{"formula": "amorphous In-Ga mixed oxide with a molar In-to-Ga ratio of 3:1", "case": "In atom (bonded to 6 O; 3.92 Å from the defect) at an O vacancy (charge +2; the missing O was bonded to 2 In and 1 Ga; nearest metals Ga at 2.3 Å, In at 2.5 Å, In at 2.5 Å, Ga at 2.6 Å and In at 2.9 Å)", "xc": "HSE06 on r2SCAN geometries", "remark": "such values missed their lab check, which had only other elements; a learned potential made the glass", "indium-115 quadrupolar coupling C_Q [MHz]": -187}